First-principles data

- CdInBiTe [R3m]: DFT (r2SCAN) volume 37.0 Å³ per atom
- TaWMo [Amm2]: hybrid DFT (HSE06) volume 16.3 Å³ per atom
- SrCaMgPBi [Cmc21]: r²SCAN+D3(BJ)-ATM+SOC volume 28.8 Å³ per atom
- Ge2 Pb1 Sn1 [Pmc21, orthorhombic]: PET-OMAD-S (machine-learned potential) volume 30.1 Å³ per atom